First-principles data

compound & system & functional & result \\
\hline
the gas-phase ligand exchange Co(Me-amd)2 + SiH2Cl2 → Co(Me-amd)Cl + SiH2ClN(C(CH3)(NCH3))(CH3) & Me-amd: N,N'-dimethylacetamidinate & ωB97X-D3(BJ) & transition-state entropy at 298 K and 1 bar (relative to the separated reactants, quartet path, step 2 of 2) -201.6 J/(mol K); zero-point contribution to the transition-state enthalpy (relative to the separated reactants, quartet path, step 2 of 2) 11.0 kJ/mol \\
gas-phase oxidative addition Ru(acac)2(CO) + HI → RuH(acac)2I(CO) & acac: acetylacetonate & ωB97X-D3(BJ) & singlet TS entropy with respect to the isolated reactants (step 2 of 2, 298 K, 1 bar) -155.6 J/(mol K); vibrational zero-point term in H(TS) − H(separated reactants) for elementary step 2 of 2 along the singlet route 8.2 kJ mol⁻¹ \\
gas-phase ligand exchange Ni(dmap)2 + Si2H6 → NiH(dmap) + CH3N(CH3)CH2CH(CH3)OSiH2SiH3 & dmap: 1-dimethylamino-2-propoxide & ωB97X-D3(BJ) & triplet-path TS entropy, step 1 of 2, at 298 K and 1 bar with respect to infinitely separated reactants -155.6 J/(mol K); zero-point contribution to the transition-state enthalpy relative to the separated reactants, triplet path, step 1 of 2 4.2 kJ mol⁻¹ \\